SeZr (P6₃/mmc) by DFT-LDA => near-Fermi-level density of states (DOS, window half-width ≈ 0.2 eV) 0.360 states/eV per atom, mean magnitude of the group velocity on the Fermi surface 4.319 10⁵ m/s
ReS₄W, ultrathin sheet, +1% uniaxial strain along a shortest lattice vector by GGA-PBEsol => near-Fermi-level density of states (DOS, window half-width ≈ 0.2 eV) 0.522 states/eV per atom, E_strain 0.786 meV/atom, in-plane uniaxial stress (+ tensile, − compressive) 0.857 N/m